DFT results

## InPaO4 in P4_122, tetragonal
r2SCAN meta-GGA results
net magnetic moment: 0.00 μB per atom

## ZrAs2Se5 in P2_1/m, monoclinic
r2SCAN+rVV10 results
net magnetic moment: 0.00 μB per atom

## DyMo4Fe8 in I4/mmm
r2SCAN meta-GGA results
remark: 4f moments left out
net magnetic moment: 1.38 μB per atom

## GeNb4Te8 in Imm2
r2SCAN meta-GGA results
net magnetic moment: 0.02 μB per atom

## SrLa3SbSe4 in C2/c, monoclinic
r2SCAN meta-GGA results
net magnetic moment: 0.00 μB per atom

## Nb3C in I4/mmm, tetragonal
r2SCAN meta-GGA results
net magnetic moment: 0.00 μB per atom

## LiH in F-43m, cubic
HSEsol results
net magnetic moment: 0.00 μB per atom

## Ba2Ni2TeIO12 in C2
r2SCAN+U results
net magnetic moment: 0.17 μB per atom

## Ti7Tc3O20 in I4_1md, tetragonal
r2SCAN+U results
remark: the magnetic order is undecided
net magnetic moment: 0.00 μB per atom

## MgZrFe4 in F-43m, cubic
r2SCAN meta-GGA results
net magnetic moment: 1.32 μB per atom

## Sr3O2 in P4/nmm
r2SCAN meta-GGA results
remark: the magnetic order is undecided
net magnetic moment: 0.02 μB per atom

## MgRu in P2_1, monoclinic
r2SCAN meta-GGA results
net magnetic moment: 0.00 μB per atom

## Sn2OS3 in P-3, trigonal
r2SCAN+rVV10 results
net magnetic moment: 0.00 μB per atom

## Cr2Si in I4/mmm
r2SCAN meta-GGA results
net magnetic moment: 0.00 μB per atom

## RbBH4 in P4_2/nmc, tetragonal
r2SCAN meta-GGA results
net magnetic moment: 0.00 μB per atom

## Mg6Mo2O9 in P-31m, trigonal
HSE06 hybrid DFT results
net magnetic moment: 0.00 μB per atom

## CoAgAs in P4/nmm, tetragonal
r2SCAN+rVV10 results
net magnetic moment: 0.23 μB per atom

## YNbF6 in P3, trigonal
r2SCAN meta-GGA results
net magnetic moment: 0.02 μB per atom

## Pt2SnVSe6 in P21/m
r2SCAN+rVV10 results
remark: the magnetic order is undecided
net magnetic moment: 0.00 μB per atom

## MnZrGeN3 in P-1, triclinic
r2SCAN meta-GGA results
net magnetic moment: 0.00 μB per atom

## LiAlH4 in Pnma, orthorhombic
r2SCAN meta-GGA results
net magnetic moment: 0.00 μB per atom

## Mg3SbP in Pnma, orthorhombic
r2SCAN+rVV10 results
net magnetic moment: 0.00 μB per atom

## Mn2Be in I4/mcm, tetragonal
DFT (PBEsol) results
net magnetic moment: 0.00 μB per atom

## Ti2NbO5 in Cc, monoclinic
r2SCAN+U results
net magnetic moment: 0.08 μB per atom

## Cu2ZrGeO6 in C2/c, monoclinic
r2SCAN meta-GGA results
net magnetic moment: 0.00 μB per atom

## MnPdAl2 in I4/mmm, tetragonal
r2SCAN meta-GGA results
net magnetic moment: 0.00 μB per atom

## ordered BeAs0.5P1.5 in Imm2, orthorhombic
r2SCAN meta-GGA results
net magnetic moment: 0.00 μB per atom

## ZnPtCrO3 in R-3m
r2SCAN+U results
remark: the magnetic order is undecided
net magnetic moment: 0.49 μB per atom

## NiCrO2 in P2_1/m, monoclinic
r2SCAN+U results
net magnetic moment: 0.50 μB per atom

## Cu3InO3 in I4132
r2SCAN meta-GGA results
net magnetic moment: 0.00 μB per atom

## Ru3H in P-3m1
r2SCAN meta-GGA results
net magnetic moment: 0.00 μB per atom

## LuSc2Co4Pd2In3 in Immm
r2SCAN meta-GGA results
net magnetic moment: 0.00 μB per atom